Task: estimate the DD-PBE0 on HSE06 geometries result for Sr on Hf's site next to W on Hf's site in monoclinic HfO2 (space group P21/c) (charge -1, spin 1/2, about C1 symmetry, nucleus: Hf with 7 O at 2.04 to 2.22 Å, 3.39 Å from the atom with the most spin) (remark: hardly checked against measurements for such a metal; the isotropic part lacks core polarization).
Answer: isotropic hyperfine coupling constant of ¹⁷⁷Hf 21.8 MHz and dipolar ¹⁷⁷Hf hyperfine coupling constant T (A∥ = a_iso + 2T) 0.68 MHz